First-principles data

When FrRbK2Cl4 (P2/m, no. 10) is calculated with PBEsol (remark: without LO-TO splitting), the highest zone-center phonon frequency is 154 cm-1.
We ran MACE-MPA-0 (machine-learned potential) on Ca3IrO6 (Fm-3m) (remark: without LO-TO splitting) and found that its highest zone-center phonon frequency is 810 cm-1.
When Cu6InSn (P-6m2, no. 187) is calculated with HSE06 (remark: without LO-TO splitting), the highest zone-center phonon frequency is 205 cm-1.
We ran PBEsol on UBC (Cmcm, no. 63) (+2.4% biaxial strain in the (001) plane) (remark: without LO-TO splitting) and found that its highest zone-center phonon frequency is 917 cm-1.
We ran SevenNet-l3i5 (machine-learned potential) on MgCdRh8Zn4Sn2 (I4/mmm) (remark: without LO-TO splitting) and found that its highest zone-center phonon frequency is 268 cm-1.
We ran PET-OMat-S+D3(BJ) (machine-learned potential) on Sc4S2TeSeCl4 (Cm) (remark: without LO-TO splitting) and found that its highest zone-center phonon frequency is 356 cm-1.
We ran HSE06 on TaRuFeTl (F-43m) (remark: without LO-TO splitting) and found that its highest zone-center phonon frequency is 245 cm-1.
We ran MACE-MPA-0 (machine-learned potential) on Ag2GeS2Te (Cmc21, no. 36) (remark: without LO-TO splitting) and found that its highest zone-center phonon frequency is 345 cm-1.